{"compound": "InGaZnO4 (amorphous, low density, 4.75 g/cm³)", "system": "Zn atom (bonded to 4 O; to 3 O without the defect; 2.45 Å from the defect) at interstitial H (charge -1; as a hydroxyl; nearest metals Zn at 2.4 Å, In at 2.7 Å, Ga at 3.0 Å, Zn at 3.4 Å and Zn at 4.0 Å)", "method": "HSE06 on r2SCAN geometries", "remark": "such values missed their lab check; a learned potential made the glass; metals trap two of the electrons, and in HSE06 such forms are almost never as stable as charge +1; includes a lasting rearrangement of the glass", "QCC C_Q for Zn-67 [MHz]": 45.8}